Simulation summary

formula & symmetry & functional & result & measured \\
\hline
monoclinic HgLi$_2$O$_4$Pd$_2$ & #12 & r2SCAN & calculated band gap 1.0 eV & - \\
tetragonal BaCu$_2$P$_4$ & #139 & PBE & formation energy -0.5 eV/atom & - \\
Ni3O4 & I4/mmm & r²SCAN+U & density 6.01 g/cm³; energy above competing phases 188 meV/atom; states at Fermi level 0.35 per eV per atom & - \\
orthorhombic B$_2$CoW & #62 & r2SCAN & density 12.11 g/cm³; energy above competing phases 88 meV/atom; cohesive energy 6.54 eV/atom; states at Fermi level 0.47 per eV per atom & - \\
CoNi3Pt4 & R-3m & r2SCAN & density 15.71 g/cm³; energy above competing phases 33 meV/atom; cohesive energy 5.28 eV/atom; states at Fermi level 0.57 per eV per atom & - \\
NaPtCrO4 & P21/m & r²SCAN+U & volume 13 Å³/atom & - \\
monoclinic K$_4$O$_4$TeW & #6 & HSE06, on r²SCAN+rVV10's cells & HSE06 gap's slope with pressure 192.8 meV per GPa & - \\
NiAs-type chromium monotelluride & - & r²SCAN+rVV10 & formation energy -0.4 eV/atom & - \\
tetragonal Ta$_4$W$_3$ & #139 & PBEsol, at 300 K with vibrations & volume at 300 K with vibrations by PBEsol 16.77 Å³ per atom & - \\
tetragonal lanthanum oxysulfate & #121 & r2SCAN & density 5.04 g/cm³; energy above competing phases 81 meV/atom; cohesive energy 5.97 eV/atom & La2O2(SO4) (C2/c): density = 5.56 g/cm³ (directly measured, not X-ray density) \\
KTl5S3 & Cm & r2SCAN & formation energy -0.6 eV/atom & - \\
cubic strontium orthosilicate & #227 & r2SCAN & calculated least direct gap 1.87 eV & - \\